Calculated properties

formula; symmetry; system; theory; remark; result
Hf₅Ru₄Co; P4/mmm; -; LDA+SOC; -; density of states within about 0.2 eV of the Fermi energy 0.422 states/eV per atom
Hf₆CdBi₂; P6̄2m; -; HSE06 hybrid DFT; -; density of states within about 0.2 eV of the Fermi energy 0.399 states/eV per atom
Ti4Ni2Si3Ge; Amm2; -; N12; -; density of states within about 0.2 eV of the Fermi energy 0.575 states/eV per atom
cubic ZrCuF₆; Fm3̄m; -; DFT (PBEsol); doubtful: the average over energy may be far from the value at the Fermi level itself, and can even change the other way; density of states within about 0.2 eV of the Fermi energy 0.497 states/eV per atom
U₂Ir₂Ga; P4/mbm; -; DFT-LDA; -; "density of states within about 0.2 eV of the Fermi energy 1.996 states/eV per atom; spin polarization near EF 4.80 %; highest spin magnetic moment among all atomic sites 0.052 μB"
TaCu2; Fd-3m; -0.8% biaxial strain in the (110) plane; r2SCAN meta-GGA; -; "density of states within about 0.2 eV of the Fermi energy 1.739 states/eV per atom; strain energy per atom 1.253 meV/atom; mean in-plane stress σ∥ (positive = tensile) -1.949 GPa"
Mo₃PtNi₂; Cmmm; cell parameters taken from Fe₃PtNi₂; DFT (PBEsol); -; density of states within about 0.2 eV of the Fermi energy 0.859 states/eV per atom
double perovskite Sr₂TiMoO₆; Fm3̄m; -; DFT (PBEsol); -; "density of states within about 0.2 eV of the Fermi energy 0.315 states/eV per atom; modulus of rigidity (Hill average) 103.0 GPa; polycrystalline Young's modulus (Hill) 262.1 GPa; elastic tensor component C11 366.4 GPa; elastic tensor component C12 104.5 GPa; elastic tensor component C44 87.70 GPa"
Co₂InAg₃Au₄; Amm2; -; r2SCAN+rVV10; not the ground state; "density of states within about 0.2 eV of the Fermi energy 0.366 states/eV per atom; spin polarization near EF -19.98 %; highest spin magnetic moment among all atomic sites 2.147 μB"
ScRh₄In₃; R3̄m; -; HISS; -; density of states within about 0.2 eV of the Fermi energy 0.257 states/eV per atom
NbPt2Se4STe; Cm; -; BLYP; -; density of states within about 0.2 eV of the Fermi energy 0.320 states/eV per atom
Sc₅RhAu₄; P4/mmm; -; AM05; -; density of states within about 0.2 eV of the Fermi energy 0.736 states/eV per atom